Within r²SCAN+rVV10, orthorhombic MnCaBaS3 [Cmcm] is found to have a Bader partial charge averaged over Ba sites of 1.50 e, a Bader partial charge averaged over Ca sites of 1.50 e, a Bader partial charge averaged over Mn sites of 1.09 e and a Bader partial charge averaged over S sites of -1.36 e. hexagonal In3FeSc3Ge2 [P-62m] was studied in r2SCAN, where its Bader partial charge averaged over Sc sites equals 1.49 e, its Bader partial charge averaged over Fe sites equals -0.75 e, its Bader partial charge averaged over In sites equals -0.21 e and its Bader partial charge averaged over Ge sites equals -1.55 e. Cu6Zn5In [Cmmm] was studied in r2SCAN, where its Bader partial charge averaged over Cu sites equals -0.19 e, its Bader partial charge averaged over Zn sites equals 0.17 e and its Bader partial charge averaged over In sites equals 0.25 e. Within r2SCAN, tetragonal CoCaSi3 [I4mm] is found to have a Bader partial charge averaged over Ca sites of 1.35 e, a Bader partial charge averaged over Co sites of -1.03 e and a Bader partial charge averaged over Si sites of -0.11 e. Within r2SCAN, orthorhombic Ga9Rh3Y2 [Cmcm] is found to have a Bader partial charge averaged over Y sites of 1.62 e, a Bader partial charge averaged over Rh sites of -1.10 e and a Bader partial charge averaged over Ga sites of 0.01 e. Within r2SCAN, monoclinic Cu2AgTeS [P2_1/m] is found to have a Bader partial charge averaged over Ag sites of 0.34 e, a Bader partial charge averaged over Cu sites of 0.38 e, a Bader partial charge averaged over Te sites of -0.27 e and a Bader partial charge averaged over S sites of -0.82 e. tetragonal W3Nb2Ta [P4/mmm] was studied in r2SCAN, where its Bader partial charge averaged over Ta sites equals 0.69 e, its Bader partial charge averaged over Nb sites equals 0.68 e and its Bader partial charge averaged over W sites equals -0.69 e. Within r²SCAN+rVV10, LaRhBr [R-3m] is found to have a Bader partial charge averaged over La sites of 1.70 e, a Bader partial charge averaged over Rh sites of -0.97 e and a Bader partial charge averaged over Br sites of -0.73 e. tetragonal BiSn3Rh4Ba2 [P-4m2] was studied in r2SCAN, where its Bader partial charge averaged over Ba sites equals 1.28 e, its Bader partial charge averaged over Rh sites equals -0.83 e, its Bader partial charge averaged over Sn sites equals 0.24 e and its Bader partial charge averaged over Bi sites equals 0.07 e. tetragonal Cu4ZrY [P4/mmm] was studied in r2SCAN, where its Bader partial charge averaged over Y sites equals 1.51 e, its Bader partial charge averaged over Zr sites equals 1.41 e and its Bader partial charge averaged over Cu sites equals -0.73 e. Within r2SCAN, monoclinic BaSO3 [Pm] is found to have a Bader partial charge averaged over Ba sites of 1.69 e, a Bader partial charge averaged over S sites of 2.58 e and a Bader partial charge averaged over O sites of -1.42 e. Within r²SCAN+rVV10, monoclinic BiY3Se6 [P2_1/m] is found to have a Bader partial charge averaged over Y sites of 1.96 e, a Bader partial charge averaged over Bi sites of 1.22 e and a Bader partial charge averaged over Se sites of -1.19 e.